Compound & Space group & System & Functional & Remark & Isotropic hyperfine interaction with the ²⁹Si nucleus [MHz] & Axial component b of the ²⁹Si hyperfine tensor (A∥ = a + 2b) [MHz] \\
\hline
diamond cubic Si & Fd$\bar{3}$m, #227 & substitutional Sb next to an interstitial C atom, charge +2, spin 1/2, about Cs symmetry, nucleus: Si with 1 C at 1.85 Å and 3 Si at 2.34 to 2.43 Å, 1.85 Å from the atom with the most spin & r2SCAN on HSE06 geometries & the isotropic part lacks core polarization & 24.8 & -1.14 \\